First-principles data

crystal, space group, system, functional, remark, result
amorphous InGaZnO4, -, "Ga atom (bonded to 4 O at 1.80 to 1.85 Å) (the lower in coupling of 2 such), sample 5, generated by quenching, no defect introduced", r2SCAN with semicore states, such values missed their lab check; a learned potential made the glass, ⁷¹Ga C_Q 12.7 MHz
bare Ta(110), -, "Ru atom (in C8H10O2Ru; bonded to 6 C, and to Ta of the surface) of the adsorbed product of the step Ru(dmbd)(CO)3 → Ru(dmbd)(CO)2* + CO* (dmbd = 2,3-dimethylbutadiene), coverage 0.81 per nm²", PBEsol ΔSCF on r2SCAN+rVV10 geometries, "its lab check passed, but had no case like this; its calibration, in a metal, may not carry over; the product may have lower forms; less sure for a transition metal in a compound", BE(Ru 3d5/2) relative to the Fermi edge with single-line experimental calibration 280.18 eV
"hydroxylated monoclinic ZrO2(-111), with 4.5 bridging OH per nm²", -, "reaction O-H* + Mo(NMe2)4 → O-Mo(NMe2)3* + HNMe2 (Mo(NMe2)4 = tetrakis(dimethylamido)molybdenum), 1.33 nm² cell", rev-vdW-DF2//r2SCAN+rVV10, not checked against measurements, "reaction energy to the fully separated products, referenced to the separated reactants -1.19 eV; ΔE, separated reactants → separated products, annealed surface -1.41 eV"
silicon-I, -, "nearest-neighbor Ga(Si)–Ga(Si) pair, lowest-energy structure taken separately for each charge", DD-r2SCAN, -, "defect relaxation volume for q = 0 8.7 Å³; slope of the defect formation energy versus biaxial strain in the (001) plane (tensile positive) for charge state 0 -68 meV/%; lowest slope of formation energy vs. tensile strain among defect orientations, uniaxial stress along [110], charge 0 -72 meV/%; strain sensitivity of the defect formation energy under [110] uniaxial tensile stress, signed maximum over orientations (q = 0) 8 meV/%"
a-HfO2 (6.7 OH/nm²), -, "reaction O-H* + Hf(MeCp)2Me(OMe) → O-Hf(MeCp)2(OMe)* + CH4 (Hf(MeCp)2Me(OMe) = methoxo(methyl)bis(methylcyclopentadienyl)hafnium) at a full inhibitor layer of acetylacetone (enol) (bound by Hacac + OH* → C5H7O2* + H2O; 3.3 per nm²), less one molecule per cell,, lateral cell area: 1.19 nm²", r2SCAN+rVV10, not checked against measurements; one patch of a glass that a learned potential made, "reaction energy before product desorption, relative to the separated reactants -0.99 eV"
amorphous oxide of In and Ga in the atomic ratio 1:5, -, "Ga atom (neighbours O at 1.84, 1.88 and 1.89 Å; H at 1.58 Å; nearest metal Ga at 2.77 Å; 1.58 Å from the defect) at an O vacancy holding one H (charge 0; as H on metal; the missing O was bonded to 1 In and 2 Ga; nearest metals Ga at 1.8 Å, Ga at 2.0 Å, In at 2.1 Å, Ga at 3.6 Å and Ga at 3.6 Å)", LAK on r2SCAN geometries, a learned potential made the glass; it may ionize in a larger cell; this form is never the stable one in HSE06, spin-up minus spin-down s-electron count in the atomic PAW sphere 0.007 electrons; atomic p spin population (PAW sphere) 0.010 electrons; d-projected spin population within the atomic PAW sphere 0.005 electrons
"cleavage of the Si–O bond in Si(CH3)(OH)2-OH, a molecular model of low-k organosilicate glass, by the HF2⁻ ion in water", -, "3 extra explicit H2O, [etchant] = 1 M, associative pathway", ωB97M-V/SMD//B3LYP-D4, this method missed its lab check; the change with temperature is unreliable, Gibbs energy of activation at 80 °C taken as the largest increase from the reactants or any preceding minimum 74.5 kJ mol⁻¹; log10 of the Eyring rate constant per bond (s⁻¹) at 80 °C and 1 M etchant 1.8
Sc-doped wurtzite AlN with Sc on 41.7% of cation sites, -, "(0001) film biaxially strained by +1%, one Al28Sc20N48 SQS, P reversal in 48 f.u., lowest path found, path unconstrained", LDA, not checked against measurements, polarisation switching barrier 32.6 meV per formula unit
GaN, F-43m, "shifted antiphase boundary on (110), repeated every 30 Å", r²SCAN, not checked against measurements, theoretical bandgap narrowing 0.145 eV; ΔEv relative to the perfect crystal 0.145 eV; E_CBM − E_CBM(perfect crystal) 0.000 eV
"amorphous mixed oxide of indium, gallium and zinc in the atomic proportions 5:1:6", -, "Zn atom (neighbours O at 1.95, 1.96, 1.99 and 2.00 Å; nearest metal Zn at 3.04 Å; 2.65 Å from the defect) at interstitial H (charge 0; as H on metal; nearest metals Ga at 1.8 Å, Zn at 2.6 Å, Zn at 2.7 Å, Ga at 2.7 Å and In at 3.1 Å)", HSE06 on r2SCAN geometries, a learned potential made the glass; the isotropic part lacks core polarization; this form is never the stable one in HSE06, a_iso(⁶⁷Zn) -6.7 MHz; ⁶⁷Zn hyperfine tensor eigenvalue closest to zero -6.4 MHz; ⁶⁷Zn hyperfine tensor eigenvalue of second-largest magnitude -6.8 MHz; largest-magnitude principal value of the ⁶⁷Zn hyperfine tensor -7.0 MHz
amorphous In-Ga-Zn oxide (In:Ga:Zn = 1:1:4), -, "In atom (bonded to 6 O; 3.54 Å from the defect) at interstitial H (charge -1; as H on metal; nearest metals Zn at 1.6 Å, Zn at 1.7 Å, Zn at 2.9 Å, Ga at 3.2 Å and In at 3.5 Å)", LAK on r2SCAN geometries, "such values missed their lab check, which had only other elements; a learned potential made the glass; usually not the lowest form at this charge; includes a lasting rearrangement of the glass", ¹¹⁵In quadrupole coupling C_Q (eQV_zz/h) -117 MHz
gas-phase dissociative ionization e⁻ + Mo(EtCp)2H2 → Mo(EtCp)H2⁺ (rearranged) + EtCp + 2 e⁻, -, -, PBE0-D3(BJ)//ωB97X-D3(BJ), not checked against measurements, thermochemical threshold at 0 K 11.24 eV
a-SiO2 (4.1 OH/nm²), -, "reaction O-H* + MoCl5 → O-MoCl4* + HCl at a full inhibitor layer of HCOOH (bound by HCOOH + OH* → CHO2* + H2O; 4.1 per nm²), less one molecule per cell,, 1.45 nm² slab cell, gas phase at 10 Pa", transition-state theory on HSE06-D3(BJ)//r2SCAN+rVV10, not checked against measurements; one patch of a glass that a learned potential made; the slab has a lower form; with estimated vibrations, "log k (base 10, k in s⁻¹) for the surface reaction from the adsorbed state at 400 °C -1.0"
bare Co(0001) surface, -, "ordered monolayer of the carboxylic acid C9H18O2 (R-COOH → RCOO* + ½ H2, R = octyl), 4.76 molecules/nm², 1 per cell", rev-vdW-DF2, this kind of calculation missed its lab check; such tilts were far too large, θ_tilt of the chains (vs surface normal) 35 °
molybdenum, No. 229, "suspended (110)-oriented film, 0.67 nm in thickness,, 3 atomic planes, ordered array of 7.1 N adatoms per nm² on the upper surface", r²SCAN, not checked against measurements, "E_ads per N atom (vs. ½ N2, negative = exothermic, ZPE excluded) -1.73 eV"
"aqueous cleavage of the Sn-O bond of Sn(OH)3-OZn(OH)(H2O)2 (a cluster model of an oxide of In, Ga, Zn or Sn, such as IGZO or ITO) by water", -, "extra explicit H2O: 3, medium: pure water, reaction: hydrolysis", LC-ωPBE-D3(BJ)/SMD//B3LYP-D4, "this method missed its lab check; the change with temperature is unreliable; the metal has fewer neighbors than in many solids, so may react far more easily than its film; the metal may hold too few waters; ωB97M-V's barriers on metals are below measured ones; forms with a further bridge, which can be much lower, were left out", decadic logarithm of the Eyring–Polanyi rate per bond in s⁻¹ at 80 °C in neat water 5.6; decadic logarithm of the Eyring–Polanyi rate per bond in s⁻¹ at 160 °C in neat water 6.8
aluminum, No. 225, Zr_Al at the (111) intrinsic stacking fault, r2SCAN (VASP), not checked against measurements; the reference site may not be converged, "E_seg at the site nearest the fault plane, negative for binding -0.232 eV"
gaseous Sn(SiMe3)Cl3⁺, -, "doublet, cation of: trichloro(trimethylsilyl)tin", ωB97X-D3(BJ), -, E_ZPE 3.126 eV
Cu, Fm-3m, P on Cu's site at the top of the slip by 1/6[11-2] on (111), RPBE on r2SCAN geometries, not checked against measurements, "E_seg at the site nearest the fault plane, negative for binding -0.117 eV"
the reaction CH3CHCH* → CH2CHCH* + H* on Al-terminated θ-CuAl2(001), -, -, harmonic transition-state theory on rev-vdW-DF2, this method missed its lab check on barriers, "log10 of the rate constant of the forward reaction in s⁻¹ at 200 °C 1.4; log10 of the rate constant of the forward reaction in s⁻¹ at 300 °C 3.5; log10 of the rate constant of the forward reaction in s⁻¹ at 400 °C 4.9; log₁₀(k_−1/s⁻¹), reverse step, per site with θ = 1 for each reacting adsorbate, T = 300 °C 7.2"
gaseous SnF2Br⁺, -, cation of: bromodifluorotin, ωB97M-V//ωB97X-D3(BJ), -, GS spin multiplicity 1
P42/nmc tetragonal Hf0.5Zr0.5O2 containing 12.5% tin on the metal sites, -, "σ = 0, single SQS configuration, Hf14Zr14Sn4O64", LDA, not checked against measurements, tr(ε∞)/3 5.33
reaction Ru(PhEt)(chd)* → Ru(cyclo[C(CHCH3)CHCHCHCHCH])(chd)* + H* on Ru(0001) precovered with 3.8 NH per nm², -, "1.59 nm² cell, PhEt: ethylbenzene, chd: 1,3-cyclohexadiene", rev-vdW-DF2, this method missed its lab check on clean surfaces' barriers; any barrier to entering the layer is left out, "apparent activation barrier, referenced to the gas-phase reactant -0.90 eV"
the reaction PO* → O* + P* on Si-terminated MnP-type RhSi(011) (axes b < a < c), -, -, RPBE//rev-vdW-DF2, -, "intrinsic activation energy of the surface step, from the adsorbed reactant 0.97 eV"